Calculated properties

At the r2SCAN+rVV10 level, tricarbonyl(1,3-cyclohexadiene)ruthenium adsorbed on a full inhibitor layer of pyridine (bound by pyridine → C5H4N* + ½ H2; 4.7 per nm²), less one molecule per cell, on clean copper (111) surface (in-plane cell area 1.48 nm²) shows a shortest O–H distance between the molecule and an inhibitor (O in the molecule, H in the inhibitor) of 2.42 angstrom, a height of the precursor Ru atom above the topmost heavy atom of the undisturbed layer of 2.0 angstrom and a net Bader charge on the adsorbed molecule of -0.03 e.

At the HSE06-D3(BJ)//r2SCAN+rVV10 level, Mo(CO)6 adsorbed on a full inhibitor layer of trimethoxy(phenyl)silane (bound by SiPh(OMe)3 + H* → SiC8H11O2* + CH4O; 1.8 per nm²), less one molecule per cell, on amorphous Al$_2$O$_3$ with 7.2 OH/nm² (in-plane cell area 1.11 nm²) (remark: not checked against measurements; one patch of a glass that a learned potential made; the slab has a lower form) shows an energy of molecular adsorption, with negative values meaning bound of -0.86 eV.

According to transition-state theory on ωB97M-V//r2SCAN+rVV10, the reaction O-H* + HfCpCl3 → O-HfCl3* + CpH (HfCpCl3 = trichloro(cyclopentadienyl)hafnium) at a full inhibitor layer of butanethiol (bound by BuSH + OH* → C4H9S* + H2O; 3.3 per nm²), less one molecule per cell, on amorphous HfO$_2$ with 6.7 OH/nm² (1.19 nm² supercell, gas pressure 10 Pa) (remark: not checked against measurements; one patch of a glass that a learned potential made; with estimated vibrations) has a base-10 logarithm of the per-site net rate in s⁻¹ at 150 °C, assuming no competing reactions of -8.3, a base-10 logarithm of the per-site net rate in s⁻¹ at 250 °C, assuming no competing reactions of -4.3 and a base-10 logarithm of the per-site net rate in s⁻¹ at 350 °C, assuming no competing reactions of -2.5.

At the ωB97M-V//r2SCAN+rVV10 level, the reaction MoOCl3* + H2 → MoHCl3(OH)* on amorphous Ta$_2$O$_5$ with 4.7 OH nm⁻² after the reaction O-H* + MoOCl$_4$ → O-MoOCl$_3$* + HCl (in-plane cell area 1.27 nm²) (remark: not checked against measurements; one patch of a glass that a learned potential made; the precursor's own reaction is doubtful; the slab has a lower form) shows an activation barrier relative to the adsorbed state of 2.10 eV, a TS energy relative to separated reactants of 2.01 eV and a ΔE$_r$ for forming the adsorbed products from the non-interacting reactants, with the surface annealed of 0.42 eV.